First-principles data

Calculations on an O atom (bonded to 3 In and 1 Zn; 3.19 Å from the defect) at interstitial H (charge -1; as a hydroxyl; nearest metals Zn at 2.4 Å, In at 2.5 Å, In at 2.5 Å, In at 2.6 Å and Ga at 2.9 Å) in amorphous InGaZnO4 of low density (5.53 g/cm³) with LAK on r2SCAN geometries (remark: such values missed their lab check; a learned potential made the glass; it may ionize in a larger cell; metals trap two of the electrons, and in HSE06 such forms are almost never as stable as charge +1) yield an oxygen-17 quadrupolar coupling C_Q of -2.16 MHz.